Calculated properties

crystal & case & theory & Bader charge of the reacting Co atom at the transition state [e] & Bader charge of the reacting C atom at the transition state [e] & Bader charge of the reacting H atom at the transition state [e] \\
\hline
bare Co(0001) surface & reaction SiMe3(NMe2) → C5H14NSi* + H* (by C-H scission; SiMe3(NMe2) = (dimethylamino)trimethylsilane), 0.84 nm² supercell & r2SCAN+rVV10 & 0.03 & 0.56 & -0.29 \\